| crystal | system | method | remark | ligand uptake energy (negative = exothermic) [eV] |
|---|---|---|---|---|
| HfF4(100) plus one HfF4 unit | reaction HfI2* + F* + SiI4(g) → HfI3* + SiFI3(g) at the added Hf atom (originally bonded to 6 F), surface unit cell of 1.52 nm² | rev-vdW-DF2//r2SCAN+rVV10 | not checked against measurements | -0.02 |
| GaF3(01-12) plus one GaF3 unit | reaction Ga* + F* + SiBr4(g) → GaBr* + SiFBr3(g) at the added Ga atom (originally bonded to 6 F), surface unit cell of 2.01 nm² | ωB97M-V//r2SCAN+rVV10 | not checked against measurements | -1.02 |
| BaF2(111) facet | reaction Ba(NMe2)* + F* + HNMe2(g) → Ba(NMe2)2* + HF(g) at a top Ba atom (originally bonded to 7 F), surface unit cell of 1.48 nm² | rev-vdW-DF2//r2SCAN+rVV10 | not checked against measurements | 2.16 |
| fluorinated (-111) surface of monoclinic HfO2 with 18.3 F atoms per nm² | reaction Hf* + F* + HCl(g) → HfCl* + HF(g) at a top Hf atom (originally bonded to 6 F; already out on the surface, 6.3 Å from its lattice site), on a reconstructed surface, cell area 1.31 nm² | HSE06-D3(BJ)//r2SCAN+rVV10 | not checked against measurements; the surface has many rebuilt forms, and lower ones may exist; the surface is metastable, as it has a lower form | 0.13 |
| clean anatase TiO2 (101) slab | reaction Ti* + CH3COOH(g) → Ti(CH3COO)* + H* (on O) at a top Ti atom (originally bonded to 5 O), surface unit cell of 1.55 nm² | HSE06-D3(BJ)//r2SCAN+rVV10 | not checked against measurements | -1.34 |
| clean amorphous Al2O3 surface | reaction AlCl3* + PMe3(g) → AlCl3(PMe3)* at a top Al atom (originally bonded to 3 O), surface unit cell of 1.11 nm² | HSE06-D3(BJ)//r2SCAN+rVV10 | not checked against measurements; a state may be metastable; one patch of a glass that a learned potential made | -1.02 |
| six-coordinate site of α-AlF3(01-12) | reaction Al(HCOO)* + F* + HCOOH(g) → Al(HCOO)2* + HF(g) at a top Al atom (originally bonded to 6 F), surface unit cell of 1.92 nm² | rev-vdW-DF2//r2SCAN+rVV10 | not checked against measurements; a state may be metastable | -0.10 |
| β-ZrF4(100) with one added ZrF4 unit | reaction Zr* + F* + Hacnac(g) → Zr(acnac)* + HF(g) (acnac = 4-iminopent-2-en-2-olate) at the added Zr atom (originally bonded to 6 F), 1.54 nm² cell | rev-vdW-DF2//r2SCAN+rVV10 | not checked against measurements | -0.63 |
| fivefold site on the (100) surface of ScF3 | reaction Sc(OiPr)* + F* + iPrOH(g) → Sc(OiPr)2* + HF(g) at a top Sc atom (originally bonded to 5 F), surface unit cell of 1.62 nm² | ωB97M-V//r2SCAN+rVV10 | not checked against measurements; a state may be metastable; includes a rearrangement of the surface | 0.41 |
| GaN(0001) with Cl:Ga(top) = 3:4 | reaction Ga(CF3COO)* + Cl* + CF3COOH(g) → Ga(CF3COO)2* + HCl(g) at a top Ga atom (originally bonded to 3 N and 2 Cl), surface unit cell of 1.05 nm² | rev-vdW-DF2//r2SCAN+rVV10 | not checked against measurements; a state may be metastable; the polar slab has an unscreened field | 3.30 |
| ZnF2(101) | reaction Zn(CH3)* + F* + Al(CH3)3(g) → Zn(CH3)2* + AlF(CH3)2(g) at a top Zn atom (originally bonded to 5 F), 1.32 nm² cell | ωB97M-V//r2SCAN+rVV10 | not checked against measurements; a state may be metastable | 0.08 |
| adsorbate-free Y2O3(111) (bixbyite) | reaction Y* + CH3COOH(g) → Y(CH3COO)* + H* (on O) at a top Y atom (originally bonded to 5 O), surface unit cell of 1.94 nm² | ωB97M-V//r2SCAN+rVV10 | not checked against measurements; a state may be metastable | -2.94 |
| fluorinated rutile SnO2(110) slab with 9.3 surface F per nm² | reaction Sn* + pyridine(g) → Sn(py)* (py = pyridine) at a top Sn atom (originally bonded to 5 O and 1 F), surface unit cell of 1.29 nm² | r2SCAN+rVV10 | not checked against measurements; a state may be metastable; sensitive to the slab's thickness | 0.33 |
| SrF2(111) facet | reaction Sr* + F* + iPrOH(g) → Sr(OiPr)* + HF(g) at a top Sr atom (originally bonded to 7 F), surface unit cell of 1.29 nm² | r2SCAN+rVV10 | not checked against measurements | 0.71 |
| CaF2(111) | reaction Ca* + F* + H(Me2amd)(g) → Ca(Me2amd)* + HF(g) (Me2amd = N,N'-dimethylacetamidinate) at a top Ca atom (originally bonded to 7 F), 1.52 nm² cell | rev-vdW-DF2//r2SCAN+rVV10 | not checked against measurements | 1.37 |
| amorphous HfOF2 | reaction HfBr3* + F* + HBr(g) → HfBr4* + HF(g) at a top Hf atom (originally bonded to 6 F), surface unit cell of 1.39 nm² | HSE06-D3(BJ)//r2SCAN+rVV10 | not checked against measurements; a state may be metastable; one site of one small amorphous model | 0.53 |